Computed values

According to r2SCAN, diffusion of the pair of substitutional F and a vacancy on N sites along the (10-12) twin boundary in WC-type TaN (remark: not checked against measurements) has a segregation energy from the same defect in bulk TaN (negative if bound) of -5.20 eV.